Formula; Symmetry; System; measured; Theory; Calculated direct band gap [eV]
cubic perovskite sodium tantalum oxide; -; external pressure of 16 GPa; NaTaO3 (perovskite, Pnma) at ambient pressure: band gap = 4.0 eV (approximate); HSE06@PBE; 4.992
CdPbO₂; P4mm; -; -; GLLB-SC; 3.610
rutile TiO2; P42/mnm; -; smallest direct gap = 3.2 eV (rutile); GW (G0W0@PBE); 3.243
HfSn₃S₈; -; 2D sheet; -; HSE06@PBE; 1.854
Y₂Zr₂O₅Se₂; I4/mmm; external pressure of 4 GPa; -; HSE06 hybrid DFT; 2.538
Na₂Zr₃Cl₈; R3m; -; -; r2SCAN meta-GGA; 0.674
SrAl₂HfO₆; R32; external pressure of 3 GPa; -; HSE06@PBE; 5.692
lead zirconium oxide (PbZrO₃); Pm3̄m; at the lattice parameters of PbTiO₃; -; vdW-DF; 2.661